r2SCAN gives zirconium antimonide (Zr$_3$Sb) [Cmcm, orthorhombic] a shear modulus of 31 GPa and a Young's modulus of 83 GPa.
r²SCAN+rVV10 gives manganese tantalum sulfide (MnTa$_3$S$_6$) [P6$_3$22, hexagonal] a largest atomic moment of 4.10 μB, a magnetisation of 0.28 T, a size of the spin polarisation at Fermi level of 47 % and a lead of parallel spins over the best other order of 20 meV per magnetic atom.
DD-r²SCANH with spin-orbit coupling predicts that ZnSiN$_2$ [Pca2$_1$, orthorhombic] has a calculated band gap of 5.43 eV.
RPBE gives the (001) face of intermetallic Mg$_4$HfPd$_4$ [I4/mmm, tetragonal] an adsorption energy of H by RPBE of 0.02 eV, an adsorption energy of CO by RPBE of -0.38 eV and an adsorption energy of H less that of CO by RPBE of 0.40 eV.
RPBE gives the (11$\bar{2}$2) face of Mn$_5$Si$_3$B [P6$_3$/mcm, hexagonal] (slab: large) an adsorption energy of C by RPBE of 1.85 eV.
r2SCAN gives Ra$_3$(AsO$_4$)$_2$ [R$\bar{3}$m, rhombohedral] a static dielectric constant of 16.1.
r2SCAN predicts that the (031) surface of OsPt2 [Immm] has a surface energy of 2.03 J/m2.
r²SCAN+rVV10 gives MgTi$_2$O$_2$(AsO$_4$)$_2$ [P2$_1$/c, monoclinic] a strongest Raman line above 50 cm⁻¹ of 682 cm⁻¹, a scattering efficiency of the strongest Raman line above 50 cm⁻¹ of 1028.0 10⁻⁹ per cm and steradian, a scattering efficiency of all the Raman lines above 50 cm⁻¹, longitudinal ones aside of 2437.4 10⁻⁹ per cm and steradian, a share of the strongest Raman line in the spectrum's area of 42 % and a highest vibration at Γ, without the longitudinal shift of 988 cm⁻¹.
r2SCAN predicts that Cs$_3$LiGe$_4$O$_{10}$ [P$\bar{4}$2$_1$m, tetragonal] has a hole self-trapping energy of 0.94 eV and a depth of the self-trapped hole's level of 2.15 eV.
HSE06+D3 gives InNHCl [P$\bar{3}$m1, trigonal] a magnetic moment of 0.00 μB/atom.
r2SCAN predicts that pyrite-type PdSe$_2$ has a bulk modulus of 91 GPa.
r2SCAN predicts that HfTi2WC4 [P63/mmc] has a formation energy of -0.79 eV/atom.